First-principles data

[PET-OMat-S (machine-learned potential)] CoFePdNi (P2/m): volume = 12.4 Å³/atom
[rVV10] CaPS3 (R-3), ultrathin sheet, 3-layer: hole mass (harmonic mean over directions) = 2.189 m_e
[DFT (LDA)] AuAsTe (100) surface (C2/m), 5.9 Å thick layer (remark: doubtful: it includes the strain energy of another functional's geometry): surface energy = 0.50 J/m2
[DFT-r2SCAN] MgNi4As2 (P42/mnm): lattice constant a = 7.131 Å, lattice constant c = 3.657 Å, density = 7.303 g/cm³, mean distance to the nearest neighbour = 2.375 Å, shortest distance between two atoms = 2.311 Å
[MACE-MPA-0 (machine-learned potential)] pyrite-type zinc diselenide (Pa-3): formation energy = -0.34 eV/atom
[DFT-PBEsol] Ta5VMo4 (P4/mmm): lowest optical phonon at the zone centre (negative if imaginary) = 43.93 cm⁻¹
[DFT-HSE06] Ir2Ni8Zn (100) surface (C2/m), 12.2 Å thick layer: computed band gap = 0.00 eV
[DFT-HSE06] KCd2F5 (Immm), (100) surface, 3.5 Å film: computed smallest direct gap = 5.538 eV